Calculated properties

* amorphous Al2O3 with 7.2 OH per nm², F atom (bonded to Cl; one of 2 alike) of intact adsorbed ClF3, coverage 0.90 per nm²: r²SCAN ΔSCF on r²SCAN+rVV10 geometries (remark: not checked against measurements; one small patch, and a learned potential made the glass; the surface is metastable, as it has a lower form; at best metastable, as a reacted form is lower) F 1s initial-state CLS relative to the F bonded to Cl in the free ClF3 molecule, mean of 2 such atoms -0.87 eV